First-principles data

With DFT-r2SCAN, we obtain for the Σ3 (111)[1-10] symmetric tilt CSL boundary in CsCl-type RhAl with Rh substituted by Ti (one solute atom per 0.61 nm²) (remark: not checked against measurements) an E_seg at the most stable segregation site, relative to a substitutional site in bulk RhAl (negative if bound) of -1.19 eV.